DFT results

tetragonal TlSe (I4/mcm)
functional: r2SCAN+rVV10
magnetic moment per atom: 0.00 μB/atom

MgSnF6 (R-3)
functional: r2SCAN+rVV10
ΔHf: -3.21 eV per atom

tetragonal RbAuF4 (I4/mcm)
functional: HSE
theoretical minimum vertical gap between the valence and conduction bands: 4.74 eV

tetragonal RhPdH4 (P4/mmm)
functional: r2SCAN, from the Fermi surface
direction-averaged plasma frequency: 5.35 eV

monoclinic NaMoO3(OH)·H2O (P21)
functional: r2SCAN+rVV10
ΔHf: -1.65 eV per atom

rhombohedral ZnSeO3 (R-3)
functional: r2SCAN+rVV10
magnetic moment per atom: 0.00 μB/atom

monoclinic NbSe3 (P21/m)
functional: optB86b-vdW
density: 6.42 g/cm3
DOS at EF: 0.29 per eV per atom
expt.: NbSe3 (monoclinic, Pm): density = 6.406 g/cm³

rhombohedral PbZr(BO3)2 (R-3), temperature: 300
functional: Boltzmann equation in r2SCAN
Tr(κL)/3 (r2SCAN, T = 300 K): 2.3 W m-1 K-1

monoclinic Li2OsO4 (C2/m)
functional: r²SCAN
volume: 11.0 A^3/atom

TaMoTc2 (Fm-3m)
functional: time-dependent LDA
position of the main maximum of −Im(1/ε) in TD-DFT: 25.1 eV

orthorhombic Rb2WS4 (Pnma)
functional: HSE
theoretical band gap: 2.82 eV

Rb3Au3Sb2 (R-3m)
functional: r²SCAN
high-frequency relative permittivity: 8.06